compound	space group	theory	calculated band gap [eV]
C10H15LiO2S	P-1, #2	HSE06	4.98
InGdBa2S5	Cmc21, #36	r2SCAN+rVV10	2.09
CsTl2Sb	Cmcm	HSE06	0.00
SnCeNa2Cl8	P2/m, #10	HSE06	0.39
C5H3N2S2	P21, #4	r2SCAN+rVV10	0.66
AmAl3CaO7	P21, #4	HSE06	3.42
EuNa3Br6	R3, #146	HSE06	1.48
GaZn2NaS4	I-42m, #121	HSE06	3.34
SnCrSe3	R-3, #148	HSE06	0.90
Ag2SrSiSe2S2	C2, #5	HSE06	1.32
RbGdCdTe3	Cmcm	HSE06	2.22
C9H14N2O7	P21, #4	r2SCAN+rVV10	3.80